Within DFT-PBE, In<sub>2</sub>PSb (P-4m2, #115) is found to have a density ρ of 5.087 g/cc, an average distance from each atom to its closest neighbor of 2.684 Å, a lattice parameter a of 4.446 Å, a cell parameter along the c axis of 6.313 Å and a Sb-site bond length averaged over the 4 nearest neighbours of 2.821 Å.
Al<sub>3</sub>PAs<sub>2</sub> (Imm2, #44) was studied in DFT-PBE, where its density ρ equals 3.205 g/cc, its average distance from each atom to its closest neighbor equals 2.419 Å, its lattice parameter a equals 3.999 Å, its b-axis length equals 12.00 Å, its cell parameter along the c axis equals 5.654 Å and its Al-site bond length averaged over the 4 nearest neighbours equals 2.449 Å.
cubic BaTiO<sub>3</sub> (Pm-3m, #221) (biaxially strained by -1% in the (001) plane) was studied in DFT-PBE, where its density ρ equals 5.977 g/cc, its average distance from each atom to its closest neighbor equals 2.169 Å, its min. Ba–1NN distance equals 2.823 Å, its d<sub>max</sub> from Ba to its first coordination shell equals 2.849 Å and its ε<sub>⊥</sub> (normal to the (001) plane) equals 0.757 %. Experimentally, unstrained BaTiO3 (cubic, Pm-3m) has a density of 6.017 g/cm³ (above 393 K).
Within DFT-PBEsol, Ho3ScN4 (Pm-3m) (remark: not the ground state) is found to have a density ρ of 9.363 g/cc, an average distance from each atom to its closest neighbor of 2.364 Å, a lattice parameter a of 4.728 Å and a Sc-site bond length averaged over the 6 nearest neighbours of 2.364 Å.
Ti<sub>4</sub>PtNi<sub>3</sub>Si<sub>4</sub> (titanium platinum nickel silicide) (Pm, #6) was studied in DFT-r2SCAN, where its density ρ equals 6.960 g/cc, its average distance from each atom to its closest neighbor equals 2.404 Å, its lattice parameter a equals 6.189 Å, its b-axis length equals 3.677 Å, its cell parameter along the c axis equals 7.077 Å and its angle between the a and c axes of the conventional cell equals 90.38 deg.
BaSrHfSnO<sub>6</sub> (P4<sub>2</sub>/mmc, #131) was studied in DFT-PBEsol, where its density ρ equals 7.382 g/cc, its average distance from each atom to its closest neighbor equals 2.224 Å, its lattice parameter a equals 5.803 Å and its cell parameter along the c axis equals 8.257 Å.
Within DFT-PBEsol, HfZrTi<sub>2</sub>Se<sub>8</sub> (hafnium zirconium titanium selenide) (P422, #89) is found to have a density ρ of 6.247 g/cc, an average distance from each atom to its closest neighbor of 2.514 Å, a lattice parameter a of 6.501 Å, a cell parameter along the c axis of 6.272 Å and an average distance from the Se site to the atoms in its nearest-neighbour shell of 2.461 Å.
PbGeSi2O8 (P3) was studied in DFT-r2SCAN, where its density ρ equals 3.536 g/cc, its average distance from each atom to its closest neighbor equals 1.659 Å, its lattice parameter a equals 5.209 Å, its cell parameter along the c axis equals 9.272 Å and its Pb-site bond length averaged over the 4 nearest neighbours equals 2.034 Å.
Within DFT-PBEsol, intermetallic NiPt (Pm-3m, #221) is found to have a density ρ of 16.55 g/cc, an average distance from each atom to its closest neighbor of 2.548 Å, a lattice parameter a of 2.942 Å and a Ni-site bond length averaged over the 8 nearest neighbours of 2.548 Å.
Within DFT-PBE, PbMgO2 (P4/nmm) is found to have a density ρ of 7.119 g/cc, an average distance from each atom to its closest neighbor of 2.195 Å, a lattice parameter a of 3.209 Å and a Pb-site bond length averaged over the 5 nearest neighbours of 2.385 Å.
Within DFT-PBEsol, InSb-IV (Cmcm, #63) is found to have a density ρ of 7.268 g/cc, an average distance from each atom to its closest neighbor of 2.994 Å, a lattice parameter a of 6.021 Å, a b-axis length of 6.236 Å, a cell parameter along the c axis of 17.27 Å and a min. NN distance for In of 3.011 Å. When InSb (F-43m) is measured, the density is 5.78 g/cm³ (300 K).
AlNO4 (I-4) was studied in DFT-PBE, where its density ρ equals 2.561 g/cc, its average distance from each atom to its closest neighbor equals 1.451 Å, its lattice parameter a equals 4.576 Å, its cell parameter along the c axis equals 6.501 Å and its N-site bond length averaged over the 4 nearest neighbours equals 1.383 Å.
NiCo<sub>2</sub>Si<sub>6</sub> (nickel cobalt silicide) (P-3m1, #164) was studied in DFT-r2SCAN, where its density ρ equals 5.058 g/cc, its average distance from each atom to its closest neighbor equals 2.283 Å, its lattice parameter a equals 3.770 Å, its cell parameter along the c axis equals 9.204 Å and its Ni-site bond length averaged over the 8 nearest neighbours equals 2.327 Å.
Within DFT-PBE, SrCuOF (P4/nmm, #129) is found to have a density ρ of 5.521 g/cc, an average distance from each atom to its closest neighbor of 2.342 Å, a lattice parameter a of 3.665 Å, a cell parameter along the c axis of 8.335 Å and a Sr-site bond length averaged over the 4 nearest neighbours of 2.420 Å.
Within DFT-PBEsol, NiVAsO<sub>6</sub> (Cc, #9) is found to have a density ρ of 4.136 g/cc, an average distance from each atom to its closest neighbor of 1.719 Å, a lattice parameter a of 9.910 Å, a b-axis length of 8.844 Å, a cell parameter along the c axis of 5.467 Å and an angle between the a and c axes of the conventional cell of 109.9 deg.
Within DFT-PBEsol, BaSr2TiCrO8 (R3m) is found to have a density ρ of 4.649 g/cc, an average distance from each atom to its closest neighbor of 1.895 Å, a lattice parameter a of 5.727 Å, a cell parameter along the c axis of 20.39 Å and a Cr-site bond length averaged over the 4 nearest neighbours of 1.648 Å.